When an O atom (neighbours Ga at 1.91 Å (which has 5 O), Zn at 2.12 Å (4 O), In at 2.12 Å (5 O), In at 2.37 Å (6 O); 2.41 Å from the defect) at an O vacancy (charge +2; the missing O was bonded to 2 Ga and 1 Zn; nearest metals Ga at 1.9 Å, Zn at 2.1 Å, Ga at 2.6 Å, Ga at 3.4 Å and Ga at 3.4 Å) in non-crystalline In–Ga–Zn oxide with [In]:[Ga]:[Zn] = 1:4:1 is calculated with LAK with a full core hole on r2SCAN geometries (remark: such values missed their lab check; a learned potential made the glass; includes a lasting rearrangement of the glass), the ΔE_onset (O K-edge XAS, relative to the same atom without the defect) is 0.26 eV and the change in oxygen K-edge X-ray absorption centroid energy from that of the same atom without the defect is -0.07 eV.
We ran r2SCAN with a full core hole on an O atom (of a hydroxyl; neighbours Ga at 2.02 Å (which has 5 O), In at 2.17 Å (6 O), In at 2.21 Å (6 O); H at 0.994 Å; 0.99 Å from the defect) at interstitial H (charge +1; as a hydroxyl; nearest metals Ga at 2.4 Å, Ga at 2.6 Å, Ga at 2.6 Å, In at 2.6 Å and In at 2.9 Å) in non-crystalline In–Ga–Zn oxide with [In]:[Ga]:[Zn] = 3:2:1 (remark: such values missed their lab check; a learned potential made the glass) and found that its ΔE_onset (O K-edge XAS, relative to the same atom without the defect) is 2.15 eV and its change in oxygen K-edge X-ray absorption centroid energy from that of the same atom without the defect is 1.28 eV.
When an O atom (neighbours Zn at 1.92 Å (which has 4 O), Zn at 1.93 Å (4 O), In at 2.06 Å (5 O), Zn at 2.32 Å (4 O); 3.52 Å from the defect) at an O vacancy (charge +2; the missing O was bonded to 2 In and 1 Zn; nearest metals In at 2.4 Å, In at 2.4 Å, Zn at 2.7 Å, Zn at 3.0 Å and Zn at 3.4 Å) in amorphous In-Zn oxide (In:Zn = 1:3) is calculated with LAK with a full core hole on r2SCAN geometries (remark: such values missed their lab check; a learned potential made the glass), the ΔE_onset (O K-edge XAS, relative to the same atom without the defect) is -0.18 eV and the change in oxygen K-edge X-ray absorption centroid energy from that of the same atom without the defect is 0.03 eV.
When an O atom (neighbours Ga at 1.87 Å (which has 4 O), Ga at 1.96 Å (5 O), Ga at 2.00 Å (4 O), Ga at 2.25 Å (5 O); 2.92 Å from the defect) at an O vacancy (charge +2; the missing O was bonded to 3 Ga; nearest metals Ga at 2.3 Å, Ga at 2.3 Å, Ga at 2.9 Å, Ga at 3.0 Å and Zn at 3.3 Å) in amorphous Ga-Zn-O with Ga:Zn = 5:1 is calculated with r2SCAN with a full core hole (remark: such values missed their lab check; a learned potential made the glass; includes a lasting rearrangement of the glass), the ΔE_onset (O K-edge XAS, relative to the same atom without the defect) is -0.74 eV and the change in oxygen K-edge X-ray absorption centroid energy from that of the same atom without the defect is 0.06 eV.
We ran r2SCAN with half a core hole on an O atom (of a hydroxyl; neighbours In at 2.24 Å (which has 6 O), In at 2.27 Å (6 O), In at 2.33 Å (6 O); H at 1.007 Å; 1.01 Å from the defect) at interstitial H (charge +1; as a hydroxyl; nearest metals Zn at 2.2 Å, In at 2.5 Å, In at 2.5 Å, Zn at 2.7 Å and In at 2.8 Å) in amorphous In-Zn-O with In:Zn = 5:1 (remark: such values missed their lab check; a learned potential made the glass) and found that its ΔE_onset (O K-edge XAS, relative to the same atom without the defect) is 2.08 eV and its change in oxygen K-edge X-ray absorption centroid energy from that of the same atom without the defect is 1.94 eV.
We ran r2SCAN with half a core hole on an O atom (neighbours Ga at 1.82 Å (which has 3 O), Ga at 1.89 Å (4 O), Zn at 1.93 Å (3 O); 2.92 Å from the defect) at an O vacancy (charge +2; the missing O was bonded to 2 Ga and 2 Zn; nearest metals Ga at 2.5 Å, Zn at 2.6 Å, Zn at 3.0 Å, Ga at 3.1 Å and Zn at 3.1 Å) in amorphous Ga-Zn-O with Ga:Zn = 1:1 (remark: such values missed their lab check; a learned potential made the glass) and found that its ΔE_onset (O K-edge XAS, relative to the same atom without the defect) is -0.14 eV and its change in oxygen K-edge X-ray absorption centroid energy from that of the same atom without the defect is -0.08 eV.
When an O atom (neighbours Ga at 1.77 Å (which has 4 O), In at 2.13 Å (4 O), In at 2.14 Å (6 O); 2.95 Å from the defect) at an O vacancy (charge 0; the missing O was bonded to 3 Ga; nearest metals Ga at 1.5 Å, In at 2.2 Å, Ga at 2.8 Å, Ga at 2.9 Å and Ga at 3.4 Å) in amorphous In-Ga oxide (In:Ga = 1:2) is calculated with LAK with a full core hole on r2SCAN geometries (remark: such values missed their lab check; a learned potential made the glass), the ΔE_onset (O K-edge XAS, relative to the same atom without the defect) is -0.21 eV and the change in oxygen K-edge X-ray absorption centroid energy from that of the same atom without the defect is 0.13 eV.
We ran r2SCAN with a full core hole on an O atom (of a hydroxyl; neighbours In at 2.19 Å (which has 6 O), In at 2.32 Å (6 O), In at 2.43 Å (7 O); H at 0.976 Å; 0.98 Å from the defect) at interstitial H (charge +1; as a hydroxyl; nearest metals In at 2.4 Å, In at 2.7 Å, In at 2.7 Å, In at 2.8 Å and In at 2.8 Å) in In2O3 with an amorphous structure (remark: such values missed their lab check; a learned potential made the glass) and found that its ΔE_onset (O K-edge XAS, relative to the same atom without the defect) is 1.99 eV and its change in oxygen K-edge X-ray absorption centroid energy from that of the same atom without the defect is 1.12 eV.
When an O atom (neighbours Ga at 1.84 Å (which has 4 O), Ga at 1.87 Å (4 O), Zn at 2.06 Å (2 O); 3.32 Å from the defect) at an O vacancy (charge 0; the missing O was bonded to 2 Ga and 2 Zn; nearest metals Zn at 1.6 Å, Zn at 1.6 Å, Ga at 1.9 Å, Ga at 2.5 Å and Ga at 3.5 Å) in amorphous Ga-Zn oxide (Ga:Zn = 2:1) is calculated with r2SCAN with half a core hole (remark: such values missed their lab check; a learned potential made the glass), the ΔE_onset (O K-edge XAS, relative to the same atom without the defect) is -0.61 eV and the change in oxygen K-edge X-ray absorption centroid energy from that of the same atom without the defect is -0.16 eV.
When an O atom (of a hydroxyl; neighbours Ga at 1.93 Å (which has 4 O), Ga at 1.98 Å (4 O); H at 0.975 Å; 0.98 Å from the defect) at interstitial H (charge +1; as a hydroxyl; nearest metals Ga at 2.4 Å, Ga at 2.5 Å, Zn at 2.8 Å, In at 3.4 Å and Zn at 3.5 Å) in non-crystalline In–Ga–Zn oxide with [In]:[Ga]:[Zn] = 1:3:6 is calculated with r2SCAN with half a core hole (remark: such values missed their lab check; a learned potential made the glass), the ΔE_onset (O K-edge XAS, relative to the same atom without the defect) is 2.52 eV and the change in oxygen K-edge X-ray absorption centroid energy from that of the same atom without the defect is 1.59 eV.
We ran r2SCAN with half a core hole on an O atom (neighbours Zn at 1.91 Å (which has 3 O), Zn at 1.95 Å (4 O), Zn at 2.00 Å (4 O), Zn at 2.07 Å (5 O); 2.73 Å from the defect) at an O vacancy (charge 0; the missing O was bonded to 1 In and 3 Zn; nearest metals In at 1.9 Å, Zn at 2.0 Å, Zn at 2.5 Å, Zn at 2.6 Å and Zn at 3.3 Å) in amorphous In-Zn-O with In:Zn = 1:2 (remark: such values missed their lab check; a learned potential made the glass; the structure isn't a minimum in HSE06; includes a lasting rearrangement of the glass) and found that its ΔE_onset (O K-edge XAS, relative to the same atom without the defect) is -0.06 eV and its change in oxygen K-edge X-ray absorption centroid energy from that of the same atom without the defect is -0.01 eV.
When an O atom (neighbours In at 2.16 Å (which has 6 O), In at 2.16 Å (6 O), In at 2.18 Å (6 O), In at 2.19 Å (5 O); 3.65 Å from the defect) at an O vacancy (charge +2; the missing O was bonded to 2 In and 1 Ga; nearest metals Ga at 2.1 Å, In at 2.4 Å, In at 2.4 Å, Zn at 2.9 Å and In at 3.5 Å) in non-crystalline In–Ga–Zn oxide with [In]:[Ga]:[Zn] = 10:1:1 is calculated with r2SCAN with half a core hole (remark: such values missed their lab check; a learned potential made the glass), the ΔE_onset (O K-edge XAS, relative to the same atom without the defect) is -0.25 eV and the change in oxygen K-edge X-ray absorption centroid energy from that of the same atom without the defect is -0.03 eV.
We ran r2SCAN with half a core hole on the O atom (of those within 4 Å) whose 1s level changes most at an O vacancy (charge +2) in amorphous In-Ga-Zn oxide (In:Ga:Zn = 2:1:2) (remark: such values missed their lab check; a learned potential made the glass; some sites include a lasting rearrangement of the glass) and found that its O K-edge XAS onset shift vs. the same atom without the defect (mean of 31 sites) is -0.19 eV, its change in onset energy of an atom's O K-edge absorption on introducing the defect, lowest of 31 sites is -1.78 eV, its O K-edge XANES onset shift vs. the same atom without the defect (max of 31 sites) is 1.08 eV, its 1σ dispersion of the change in onset position of the oxygen K absorption edge over 31 sites is 0.57 eV, its ΔE_onset at the O K absorption edge (same atom, with defect minus without), mean over the 3 sites with 2 In + 1 Ga coordination is -0.14 eV and its mean O K-edge threshold shift with respect to the defect-free structure at the same site, 5 sites bonded to 2 In, 1 Ga and 1 Zn is -0.51 eV.
When an O atom (neighbours Ga at 1.91 Å (which has 4 O), Zn at 1.98 Å (4 O), Zn at 2.12 Å (4 O), Zn at 2.13 Å (5 O); 2.46 Å from the defect) at an O vacancy (charge +2; the missing O was bonded to 1 In, 1 Ga and 2 Zn; nearest metals Zn at 1.5 Å, Ga at 2.3 Å, In at 2.4 Å, Ga at 3.2 Å and Zn at 3.3 Å) in a-InGaZnO4 at a low density of 5.53 g/cm³ is calculated with LAK with a full core hole on r2SCAN geometries (remark: such values missed their lab check; a learned potential made the glass), the ΔE_onset (O K-edge XAS, relative to the same atom without the defect) is -0.22 eV and the change in oxygen K-edge X-ray absorption centroid energy from that of the same atom without the defect is -0.63 eV.
When an O atom (of a hydroxyl; neighbours Zn at 1.93 Å (which has 4 O), Zn at 2.01 Å (4 O); H at 0.970 Å; 0.97 Å from the defect) at interstitial H (charge +1; as a hydroxyl; nearest metals Zn at 2.5 Å, Zn at 2.7 Å, Zn at 2.8 Å, Ga at 2.8 Å and Ga at 3.1 Å) in amorphous Ga-Zn oxide (Ga:Zn = 1:2) is calculated with r2SCAN with a full core hole (remark: such values missed their lab check; a learned potential made the glass; includes a lasting rearrangement of the glass), the ΔE_onset (O K-edge XAS, relative to the same atom without the defect) is 1.38 eV and the change in oxygen K-edge X-ray absorption centroid energy from that of the same atom without the defect is 0.86 eV.
We ran LAK with a full core hole on r2SCAN geometries on an O atom (neighbours Ga at 1.83 Å (which has 4 O), Ga at 1.91 Å (5 O), Zn at 1.91 Å (4 O); 1.79 Å from the defect) at an O vacancy (charge +2; the missing O was bonded to 1 In, 1 Ga and 1 Zn; nearest metals Zn at 1.7 Å, Ga at 1.9 Å, In at 2.3 Å, Ga at 3.5 Å and Ga at 3.8 Å) in non-crystalline In–Ga–Zn oxide with [In]:[Ga]:[Zn] = 2:3:1 (remark: such values missed their lab check; a learned potential made the glass) and found that its ΔE_onset (O K-edge XAS, relative to the same atom without the defect) is 0.59 eV and its change in oxygen K-edge X-ray absorption centroid energy from that of the same atom without the defect is 0.14 eV.
We ran r2SCAN with a full core hole on an O atom (of a hydroxyl; neighbours Zn at 1.99 Å (which has 5 O), Zn at 2.03 Å (4 O), Zn at 2.15 Å (5 O); H at 0.967 Å; 0.97 Å from the defect) at interstitial H (charge +1; as a hydroxyl; nearest metals Zn at 2.2 Å, Zn at 2.3 Å, Zn at 2.5 Å, Zn at 2.8 Å and Zn at 2.9 Å) in amorphous In-Zn-O with In:Zn = 1:5 (remark: such values missed their lab check; a learned potential made the glass) and found that its ΔE_onset (O K-edge XAS, relative to the same atom without the defect) is 0.64 eV and its change in oxygen K-edge X-ray absorption centroid energy from that of the same atom without the defect is 0.78 eV.